Simulation summary

Calculations on the H–As complex (H_i–As_Si) in α-quartz silicon(IV) oxide (charge 0, C1 symmetry, atom: the defect's H, with 1 O as neighbours) with r2SCAN yield a H...O separation to the closest acceptor toward which the O-H bond is directed of 1.74 Å, an O···O distance to the nearest acceptor that the O–H bond points toward of 2.69 Å and an O-H···O angle to the nearest acceptor that the O-H bond points toward of 164 °.